Computed values

According to LAK + defect scattering theory, an oxygen interstitial paired with a missing niobium atom (O_i–V_Nb) in hexagonal niobium disilicide (NbSi2) [P6_222] (remark: not checked against measurements; another form has nearly the same energy) has a residual resistivity in the dilute limit (averaged over directions) of 69.4 μΩ cm per at.%.